Simulation summary

[transition-state theory on ωB97M-V//r²SCAN+rVV10] amorphous HfO2 with 6.7 OH per nm², reaction HfCl4 → HfCl3* + Cl* at a full inhibitor layer of acetic acid (bound by AcOH + OH* → C2H3O2* + H2O; 6.7 per nm²), 1.19 nm² cell, gas at 10 Pa (remark: not checked against measurements; from a constrained structure, not a true saddle; one patch of a glass that a learned potential made; other bonds change too; with estimated vibrations): Arrhenius activation energy of the reaction from the adsorbed state at 250 °C = 3.99 eV, common logarithm of the forward reaction rate coefficient (per second, from the adsorbed state) at 250 °C = -25.3, log10 of the reaction probability at 250 °C = -28.9
[transition-state theory on HSE06-D3(BJ)//r²SCAN+rVV10] a-SiO2 with an OH site density of 4.1 sites/nm², reaction O-H* + HfCl4 → O-HfCl3* + HCl at a full inhibitor layer of pivalic acid (bound by tBuCOOH + OH* → C5H9O2* + H2O; 2.8 per nm²), A = 1.45 nm², P = 10 Pa (remark: not checked against measurements; one patch of a glass that a learned potential made; the slab has a lower form; with estimated vibrations): Arrhenius activation energy of the reaction from the adsorbed state at 250 °C = 0.64 eV, common logarithm of the forward reaction rate coefficient (per second, from the adsorbed state) at 250 °C = 6.9, log10 of the reverse rate constant in s⁻¹ at 250 °C = 11.6, log10 of the reaction probability at 250 °C = -0.2
[transition-state theory on rev-vdW-DF2//r²SCAN+rVV10] bare Ru(0001), reaction Mo(NtBu)2(NMe2)2 → C12H29MoN4* + H* (by C-H scission; Mo(NtBu)2(NMe2)2 = bis(tert-butylimido)bis(dimethylamido)molybdenum), 1.57 nm² cell, gas at 10 Pa (remark: this method missed its lab check on sticking probabilities; with estimated vibrations): Arrhenius activation energy of the reaction from the adsorbed state at 250 °C = 0.28 eV, common logarithm of the forward reaction rate coefficient (per second, from the adsorbed state) at 250 °C = 11.3, log10 of the reverse rate constant in s⁻¹ at 250 °C = 3.9, log10 of the reaction probability at 250 °C = 0.0
[transition-state theory on HSE06-D3(BJ)//r²SCAN+rVV10] amorphous Si3N4, surface groups: 4.3 NH2/nm² + 4.3 NH/nm², reaction N-H* + SiMe2(nOct)(NMe2) → N-SiMe2(nOct)* + HNMe2 (SiMe2(nOct)(NMe2) = (dimethylamino)dimethyl(octyl)silane), A = 2.33 nm², P = 10 Pa (remark: r2SCAN+rVV10 missed its lab check on sticking probabilities; its edge-sharing tetrahedra may be unusually reactive; one patch of a glass that a learned potential made; the slab has a lower form): Arrhenius activation energy of the reaction from the adsorbed state at 250 °C = 1.55 eV, common logarithm of the forward reaction rate coefficient (per second, from the adsorbed state) at 250 °C = -3.7, log10 of the reverse rate constant in s⁻¹ at 250 °C = -6.4, log10 of the reaction probability at 250 °C = -13.0
[transition-state theory on rev-vdW-DF2//r²SCAN+rVV10] amorphous Al2O3 with 7.2 OH per nm², reaction Mo(cht)(CO)3 → Mo(cht)(CO)2* + CO (Mo(cht)(CO)3 = tricarbonyl(cycloheptatriene)molybdenum) at a full inhibitor layer of bis(dimethylamino)dimethylsilane (bound by SiMe2(NMe2)2 + H* → SiC4H12N* + C2H7N; 1.8 per nm²), less one molecule per cell,, 1.11 nm² cell, gas at 10 Pa (remark: not checked against measurements; one patch of a glass that a learned potential made; the slab has a lower form; with estimated vibrations): Arrhenius activation energy of the reaction from the adsorbed state at 250 °C = 1.47 eV, common logarithm of the forward reaction rate coefficient (per second, from the adsorbed state) at 250 °C = -1.0, log10 of the reverse rate constant in s⁻¹ at 250 °C = 8.1, log10 of the reaction probability at 250 °C = -12.3
[transition-state theory on rev-vdW-DF2//r²SCAN+rVV10] bare TiN(100), reaction HfCl4 → HfCl3* + Cl* at a full inhibitor layer of 3-hexyne (bound by hexyne → C6H9* + ½ H2; 2.8 per nm²), less one molecule per cell,, 1.78 nm² cell, gas at 10 Pa (remark: not checked against measurements; its electronic state is in doubt; with estimated vibrations): Arrhenius activation energy of the reaction from the adsorbed state at 250 °C = 0.92 eV, common logarithm of the forward reaction rate coefficient (per second, from the adsorbed state) at 250 °C = 4.2, log10 of the reverse rate constant in s⁻¹ at 250 °C = 11.6, log10 of the forward rate per site in s⁻¹ at 250 °C, ignoring the reverse reaction = 3.9
[transition-state theory on r²SCAN+rVV10] bare W(110), reaction HfCp(OMe)3 → C8H13HfO3* + H* (by C-H scission; HfCp(OMe)3 = (cyclopentadienyl)trimethoxohafnium) at a full inhibitor layer of butanethiol (bound by BuSH → C4H9* + S* + ½ H2; 2.7 per nm²), 1.48 nm² cell, gas at 10 Pa (remark: not checked against measurements; with estimated vibrations): Arrhenius activation energy of the reaction from the adsorbed state at 250 °C = 1.00 eV, log10 of the forward prefactor in s⁻¹ at 250 °C, with the adsorbed state as the initial state = 7.1, common logarithm of the forward reaction rate coefficient (per second, from the adsorbed state) at 250 °C = -2.6, log10 of the reverse rate constant in s⁻¹ at 250 °C = 1.4, log10 of the reaction probability at 250 °C = -13.4
[transition-state theory on r²SCAN+rVV10] clean platinum (111) surface, reaction HfI4 → HfI3* + I*, A = 1.07 nm², P = 10 Pa (remark: this method missed its lab check on sticking probabilities; its electronic state is in doubt): Arrhenius activation energy of the reaction from the adsorbed state at 250 °C = 0.11 eV, log10 of the forward prefactor in s⁻¹ at 250 °C, with the adsorbed state as the initial state = 12.1, common logarithm of the forward reaction rate coefficient (per second, from the adsorbed state) at 250 °C = 11.1, log10 of the reverse rate constant in s⁻¹ at 250 °C = 8.5, log10 of the forward rate per site in s⁻¹ at 250 °C, ignoring the reverse reaction = 3.9
[transition-state theory on optB88-vdW//r²SCAN+rVV10] pristine C54-TiSi2(001), reaction [C2H3O2]* + Hf(NMe2)4 → NMe2* + [C2H3O2]Hf(NMe2)3* (Hf(NMe2)4 = tetrakis(dimethylamido)hafnium) at a full inhibitor layer of acetic acid (bound by AcOH → C2H3O2* + H*; 3.2 per nm²), A = 1.57 nm², P = 10 Pa (remark: not checked against measurements; from a constrained structure, not a true saddle; the slab has a lower form; with estimated vibrations): Arrhenius activation energy of the reaction from the adsorbed state at 250 °C = 0.62 eV, common logarithm of the forward reaction rate coefficient (per second, from the adsorbed state) at 250 °C = 2.1, log10 of the reverse rate constant in s⁻¹ at 250 °C = 12.6, log10 of the forward rate per site in s⁻¹ at 250 °C, ignoring the reverse reaction = -3.1
[transition-state theory on r²SCAN+rVV10] clean copper (111) surface, reaction RuO4 → RuO3* + O* at a full inhibitor layer of methanesulfonic acid (bound by MeSO3H → CH3SO3* + ½ H2; 5.4 per nm²), less one molecule per cell,, A = 1.48 nm², P = 10 Pa (remark: not checked against measurements; the inhibitors move aside, over an unknown barrier; the reference layer relaxed to a lower form; with estimated vibrations): Arrhenius activation energy of the reaction from the adsorbed state at 250 °C = 1.01 eV, log10 of the forward prefactor in s⁻¹ at 250 °C, with the adsorbed state as the initial state = 13.2, common logarithm of the forward reaction rate coefficient (per second, from the adsorbed state) at 250 °C = 3.5, log10 of the reverse rate constant in s⁻¹ at 250 °C = 9.1, log10 of the forward rate per site in s⁻¹ at 250 °C, ignoring the reverse reaction = 3.4
[transition-state theory on rev-vdW-DF2//r²SCAN+rVV10] clean molybdenum (110) surface, reaction Mo(NMe2)4 → Mo(NMe2)3* + NMe2* (Mo(NMe2)4 = tetrakis(dimethylamido)molybdenum) at a full inhibitor layer of (dimethylamino)trimethylsilane (bound by SiMe3(NMe2) → SiC5H14N* + ½ H2; 2.0 per nm²), less one molecule per cell,, A = 1.54 nm², P = 10 Pa (remark: not checked against measurements; with estimated vibrations): Arrhenius activation energy of the reaction from the adsorbed state at 250 °C = 0.15 eV, common logarithm of the forward reaction rate coefficient (per second, from the adsorbed state) at 250 °C = 11.6, log10 of the reverse rate constant in s⁻¹ at 250 °C = 6.7, log10 of the reaction probability at 250 °C = 0.0